| Compound | Case | Method | Remark | Result |
|---|---|---|---|---|
| reaction Ru(chd)(CO)* → Ru(CO)* + chd* on Al/Ru-terminated RuAl(110) | chd: 1,3-cyclohexadiene | harmonic transition-state theory on rev-vdW-DF2 | this method missed its lab check on barriers; the saddle has no imaginary mode on a rigid slab; close to its periodic image, so may depend on the cell's size; DFT didn't follow the whole path | base-10 logarithm of the forward reaction rate constant in s⁻¹ at 200 °C 0.2; base-10 logarithm of the forward reaction rate constant in s⁻¹ at 300 °C 2.2; base-10 logarithm of the forward reaction rate constant in s⁻¹ at 400 °C 3.7; log10 of the reverse rate coefficient in s⁻¹ per surface site at 300 °C, for unit coverages of the reacting species 7.6 |
| the reaction Ir(MeCp)(cod)* → Ir(MeCp)* + cod* on Ir(211) precovered with 7.7 NH per nm² | 1.82 nm² cell, cod: 1,5-cyclooctadiene | harmonic transition-state theory on r²SCAN+rVV10//rev-vdW-DF2 | the same calculation in rev-vdW-DF2 missed its lab check on clean surfaces' barriers; DFT didn't follow the whole path; may be too fast, as any rise to the separated fragments isn't counted | base-10 logarithm of the forward reaction rate constant in s⁻¹ at 200 °C -2.7; base-10 logarithm of the forward reaction rate constant in s⁻¹ at 300 °C 0.2; base-10 logarithm of the forward reaction rate constant in s⁻¹ at 400 °C 2.2; base-10 logarithm of the reaction probability per incident gas molecule at 300 °C, if not blocked by the layer -7.0 |
| the reaction Al(CH3)3I* + MoO2I* → Al(CH3)2I* + MoO2(CH3)I* on Mo(111) | - | harmonic transition-state theory on r²SCAN+rVV10//rev-vdW-DF2 | the same calculation in rev-vdW-DF2 missed its lab check on barriers; a pose with a barely broken bond is lower; the path may rise further; only an estimate, as no saddle converged | log₁₀(k_1/s⁻¹), forward step, per site with θ = 1 for each adsorbed reactant, T = 200 °C -0.4; log₁₀(k_1/s⁻¹), forward step, per site with θ = 1 for each adsorbed reactant, T = 300 °C 1.9; log₁₀(k_1/s⁻¹), forward step, per site with θ = 1 for each adsorbed reactant, T = 400 °C 3.5 |
| the reaction AlBr* + H* → Al* + HBr* on Al-terminated D023-ZrAl3(110) | - | harmonic transition-state theory on r²SCAN+rVV10//rev-vdW-DF2 | the same calculation in rev-vdW-DF2 missed its lab check on barriers; the path's real top is probably higher; only an estimate, as no saddle converged | log₁₀(k_1/s⁻¹), forward step, per site with θ = 1 for each adsorbed reactant, T = 200 °C -5.2; log₁₀(k_1/s⁻¹), forward step, per site with θ = 1 for each adsorbed reactant, T = 300 °C -1.8; log₁₀(k_1/s⁻¹), forward step, per site with θ = 1 for each adsorbed reactant, T = 400 °C 0.6; log10 of the reverse rate coefficient in s⁻¹ per surface site at 300 °C, for unit coverages of the reacting species 12.3 |
| reaction Co(acac)2* → Co(acac)* + acac* on Si-terminated CoSi2(111) precovered with 16.1 Si per nm² | 1.49 nm² cell, acac: acetylacetonate | harmonic transition-state theory on optB88-vdW//rev-vdW-DF2 | the same calculation in rev-vdW-DF2 missed its lab check on clean surfaces' barriers; the barrier may be too high, as the path starts above the reactants' lowest state; the program warned about an electronic state; may be too fast, as any rise to the separated fragments isn't counted | base-10 logarithm of the forward reaction rate constant in s⁻¹ at 200 °C 3.4; base-10 logarithm of the forward reaction rate constant in s⁻¹ at 300 °C 5.2; base-10 logarithm of the forward reaction rate constant in s⁻¹ at 400 °C 6.5; log10 of the fraction of gas-phase collisions with the surface that lead to reaction at 300 °C 0.0 |
| reaction RhCp(CO)2* + O* → RhCp(CO)* + CO2* on Rh(100) | - | harmonic transition-state theory on r²SCAN+rVV10//rev-vdW-DF2 | the same calculation in rev-vdW-DF2 missed its lab check on barriers; an adsorbate's ring lies on the surface, and has nearly left its metal; only an estimate, as no saddle converged | log₁₀(k_1/s⁻¹), forward step, per site with θ = 1 for each adsorbed reactant, T = 200 °C -1.5; log₁₀(k_1/s⁻¹), forward step, per site with θ = 1 for each adsorbed reactant, T = 300 °C 0.9; log₁₀(k_1/s⁻¹), forward step, per site with θ = 1 for each adsorbed reactant, T = 400 °C 2.6 |
| reaction Mo((CH3)3CN)2(N(CH3)2)2* → Mo(CH3C(CH2)(CH3)N)((CH3)3CN)(N(CH3)2)2* + H* on Mo/Si-terminated tetragonal MoSi2(110) | - | harmonic transition-state theory on optB88-vdW//rev-vdW-DF2 | the same calculation in rev-vdW-DF2 missed its lab check on barriers | base-10 logarithm of the forward reaction rate constant in s⁻¹ at 200 °C 4.0; base-10 logarithm of the forward reaction rate constant in s⁻¹ at 300 °C 5.5; base-10 logarithm of the forward reaction rate constant in s⁻¹ at 400 °C 6.5; log10 of the reverse rate coefficient in s⁻¹ per surface site at 300 °C, for unit coverages of the reacting species 4.9; log10 of the fraction of gas-phase collisions with the surface that lead to reaction at 300 °C 0.0 |
| CH₃CH(CH₃)OH(a) → CH₃CH(CH₂)OH(a) + H(a) on the Ru(0001) surface with a preadsorbed fluorine density of 11.8 atoms/nm² | 1.02 nm² cell | harmonic transition-state theory on r²SCAN+rVV10//rev-vdW-DF2 | the same calculation in rev-vdW-DF2 missed its lab check on clean surfaces' barriers; the barrier may be too high, as the path starts above the reactants' lowest state; may be too fast, as any rise to the separated fragments isn't counted | base-10 logarithm of the forward reaction rate constant in s⁻¹ at 200 °C -1.1; base-10 logarithm of the forward reaction rate constant in s⁻¹ at 300 °C 1.2; base-10 logarithm of the forward reaction rate constant in s⁻¹ at 400 °C 2.8 |